DFT results

Compound; Symmetry; Case; Functional; Remark; Result
Al3Ca2Cu; P6_3/mmc; (10-10)-oriented surface, slab thickness = 4.8 Å; PBEsol; -; density of electronic states g(E) within roughly 0.2 eV on either side of the Fermi level 0.667 states/eV per atom
Ca2CdPt2; -; (010) slab, thickness t ≈ 9 Å; r2SCAN; -; density of electronic states g(E) within roughly 0.2 eV on either side of the Fermi level 0.352 states/eV per atom
GeTiV; Pnma; (001)-oriented surface, slab thickness = 16.0 Å; PBEsol; -; density of electronic states g(E) within roughly 0.2 eV on either side of the Fermi level 0.830 states/eV per atom
IrMgRuSn; F-43m; (110)-oriented surface, slab thickness = 6.7 Å; HSE06; -; density of electronic states g(E) within roughly 0.2 eV on either side of the Fermi level 0.286 states/eV per atom
Mg2Si; P4/nmm; -; HSE06; -; density of electronic states g(E) within roughly 0.2 eV on either side of the Fermi level 0.213 states/eV per atom
CHf3N2Zr; R3m; (11-20)-oriented surface, slab thickness = 4.8 Å; HSE06; -; density of electronic states g(E) within roughly 0.2 eV on either side of the Fermi level 0.360 states/eV per atom
InRuSc; -; (10-10) slab, approximately 11 Å thick, indexed in the ordered unit cell, with Si on the outermost In sites; HSE03; -; density of electronic states g(E) within roughly 0.2 eV on either side of the Fermi level 0.525 states/eV per atom
AuMg3Pd2Y3; P-62m; (10-10)-oriented surface, slab thickness = 6.4 Å; HSE06; -; density of electronic states g(E) within roughly 0.2 eV on either side of the Fermi level 0.671 states/eV per atom
AsBiRu; P2_1/c; (010)-oriented surface, slab thickness = 12.9 Å; HSE06; -; density of electronic states g(E) within roughly 0.2 eV on either side of the Fermi level 0.383 states/eV per atom
In2Ir3V; P4/mmm; (101)-oriented surface, slab thickness = 8.4 Å; vdW-DF-cx; -; density of electronic states g(E) within roughly 0.2 eV on either side of the Fermi level 0.771 states/eV per atom
DyCuAl; P-62m; -; HSE06; -; "density of electronic states g(E) within roughly 0.2 eV on either side of the Fermi level 0.452 states/eV per atom; spin polarization around the Fermi energy -3.51 %; maximum site-projected spin moment 5.092 μB"
Rh8W; I4/mmm; (100)-oriented surface, slab thickness = 8.1 Å; PBEsol; -; density of electronic states g(E) within roughly 0.2 eV on either side of the Fermi level 1.170 states/eV per atom
AlS2Sn; I4/mcm; -; v2-sregTM; -; density of electronic states g(E) within roughly 0.2 eV on either side of the Fermi level 0.326 states/eV per atom
AlMn; I4_1/amd; (101)-oriented surface, slab thickness = 9.9 Å; r2SCAN; -; "density of electronic states g(E) within roughly 0.2 eV on either side of the Fermi level 0.487 states/eV per atom; spin polarization around the Fermi energy -29.68 %; maximum site-projected spin moment 3.799 μB"
PdRh4Ta5; P4/mmm; (110)-oriented surface, slab thickness = 8.0 Å; r2SCAN; -; density of electronic states g(E) within roughly 0.2 eV on either side of the Fermi level 0.953 states/eV per atom
F4LiV; Cmmm; -; PBEsol+SOC; -; "density of electronic states g(E) within roughly 0.2 eV on either side of the Fermi level 0.705 states/eV per atom; maximum site-projected spin moment 1.871 μB; magnitude of the largest atomic orbital magnetic moment 0.039 μB"
B2CNiRhY; I-4m2; (100)-oriented surface, slab thickness = 7.2 Å; r2SCAN; -; density of electronic states g(E) within roughly 0.2 eV on either side of the Fermi level 0.307 states/eV per atom
FePd2Zn; -; (110) slab, ≈8 Å thick, Zn → In substitution at the outermost Zn sites; HSE06; doubtful; "density of electronic states g(E) within roughly 0.2 eV on either side of the Fermi level 0.293 states/eV per atom; spin polarization around the Fermi energy -16.74 %"
V2RhPt3; Pmm2; -; WC; -; density of electronic states g(E) within roughly 0.2 eV on either side of the Fermi level 0.800 states/eV per atom
Rh3Si; I4/mcm; (101)-oriented surface, slab thickness = 6.5 Å; PBEsol; -; density of electronic states g(E) within roughly 0.2 eV on either side of the Fermi level 1.059 states/eV per atom
HfN2Ti; C2/m; (100)-oriented surface, slab thickness = 13.9 Å; r2SCAN; -; density of electronic states g(E) within roughly 0.2 eV on either side of the Fermi level 0.428 states/eV per atom
Ga5NiPdSr; Imm2; -; PBEsol; -; density of electronic states g(E) within roughly 0.2 eV on either side of the Fermi level 0.297 states/eV per atom
TaAlB; Cmcm; -; r2SCAN; -; density of electronic states g(E) within roughly 0.2 eV on either side of the Fermi level 0.313 states/eV per atom
Ag2PdSc3; P4/mmm; -; HSE06; -; density of electronic states g(E) within roughly 0.2 eV on either side of the Fermi level 0.610 states/eV per atom
C2La3Si2; I4/mmm; (100)-oriented surface, slab thickness = 9.5 Å; r2SCAN+SOC; -; density of electronic states g(E) within roughly 0.2 eV on either side of the Fermi level 0.726 states/eV per atom
SeSnTe; Pnma; (001)-oriented surface, slab thickness = 8.8 Å; r2SCAN; -; density of electronic states g(E) within roughly 0.2 eV on either side of the Fermi level 0.122 states/eV per atom
V2PtSi2; P4/mbm; (100) surface, 9.3 Å film; r2SCAN; -; density of electronic states g(E) within roughly 0.2 eV on either side of the Fermi level 0.783 states/eV per atom
AlNi2Pt6; -; (001) slab, approximately 8 Å thick, indexed in the ordered unit cell, with Ir on the outermost Pt sites; PBEsol; -; "density of electronic states g(E) within roughly 0.2 eV on either side of the Fermi level 1.526 states/eV per atom; spin polarization around the Fermi energy -8.02 %; maximum site-projected spin moment 0.195 μB"
C2Nb2V; C2/m; (001)-oriented surface, slab thickness = 22.1 Å; r2SCAN; -; density of electronic states g(E) within roughly 0.2 eV on either side of the Fermi level 0.498 states/eV per atom
La2NTe; P4/nmm; (001)-oriented surface, slab thickness = 9.3 Å; HSE06; -; density of electronic states g(E) within roughly 0.2 eV on either side of the Fermi level 0.366 states/eV per atom
NiAu4Cu5; P4/mmm; (110) surface, 4.1 Å film; HSE06; -; density of electronic states g(E) within roughly 0.2 eV on either side of the Fermi level 0.304 states/eV per atom
CaLa2Mg; P4/mmm; (110)-oriented surface, slab thickness = 14.1 Å; HSE03+SOC; -; density of electronic states g(E) within roughly 0.2 eV on either side of the Fermi level 0.799 states/eV per atom